DFT results

We ran r²SCAN ΔSCF on r²SCAN+rVV10 geometries on a surface N atom (bonded to 3 Si; 2.0 Å below the adsorbate-free surface's top heavy atom; N-Si 1.74 to 1.76 Å) beside intact adsorbed aniline on clean (101̄0) surface of β-Si₃N₄ (adsorbed at a surface density of 0.76 × 10¹⁴ per cm²) (remark: its lab check passed, but had no case like this; at best metastable, as a reacted form is lower; a bond of the surface opens) and found that its BE(N 1s) relative to E_vac of the surface prior to adsorption (single-line experimental calibration) is 403.00 eV, its XPS chemical shift of N 1s from the substrate component is -0.52 eV, its initial-state N 1s chemical shift referenced to the substrate signal is -0.41 eV and its final-state contribution to the N 1s core-level shift relative to the substrate peak is -0.11 eV.